Calculated properties

Compound	Space group	Case	Functional	Remark	Result
cubic SnAgLaSr	F-43m	-	LAK	-	average DOS within approximately ±0.2 eV of the Fermi level 0.498 states/eV per atom; mean magnitude of the group velocity on the Fermi surface 3.432 10⁵ m/s
Ag2Zn5Al	I4/mmm	-	r2SCAN meta-GGA	-	average DOS within approximately ±0.2 eV of the Fermi level 0.300 states/eV per atom
orthorhombic TiTaGe₂Si₂	Amm2	-	r2SCAN meta-GGA	-	average DOS within approximately ±0.2 eV of the Fermi level 0.478 states/eV per atom; directionally averaged bare plasma frequency 5.115 eV; ρ × λ (directional average) 11.56 10⁻¹⁶ Ω m²
hexagonal CoSc₃	P6₃/mmc	-	PBEsol+SOC	-	average DOS within approximately ±0.2 eV of the Fermi level 1.474 states/eV per atom
orthorhombic AlBa	Imma	-	WC	-	average DOS within approximately ±0.2 eV of the Fermi level 0.682 states/eV per atom; mean magnitude of the group velocity on the Fermi surface 4.642 10⁵ m/s
LiZrSe2	P-3m1	+1.5% uniaxial strain along [0001]	DFT (PBEsol)	-	average DOS within approximately ±0.2 eV of the Fermi level 0.389 states/eV per atom; mean magnitude of the group velocity on the Fermi surface 5.383 10⁵ m/s; E_strain 1.049 meV per atom; uniaxial stress (+ tensile, − compressive) 1.193 GPa
tetragonal PdTiZr	P4/nmm	ε_biax = +0.8% in the (001) plane	rSCAN	-	average DOS within approximately ±0.2 eV of the Fermi level 0.764 states/eV per atom
tetragonal MnCuYGe₂	I-4m2	+1.5% uniaxial deformation along [110], cell otherwise fixed	HISS	-	average DOS within approximately ±0.2 eV of the Fermi level 0.308 states/eV per atom; spin polarization ratio near the Fermi energy -49.91 %; largest single-site spin moment (m_max) 4.237 μB; E_strain 1.945 meV per atom; uniaxial stress (+ tensile, − compressive) 2.253 GPa
hexagonal AgPdCa₂P₂	P-6m2	in the Ca₂PdCuP₂ lattice	vdW-DF-cx	-	average DOS within approximately ±0.2 eV of the Fermi level 0.204 states/eV per atom
cubic Nb₃ZrC₄	Pm-3m	-	r2SCAN meta-GGA	-	average DOS within approximately ±0.2 eV of the Fermi level 0.315 states/eV per atom
orthorhombic TiZr₂WN₂	Amm2	-	MS0	-	average DOS within approximately ±0.2 eV of the Fermi level 0.542 states/eV per atom
cubic NiSi	P2₁3	in the NiGe lattice	MVS	doubtful: the average over energy may be far from the value at the Fermi level itself, and can even change the other way	average DOS within approximately ±0.2 eV of the Fermi level 0.370 states/eV per atom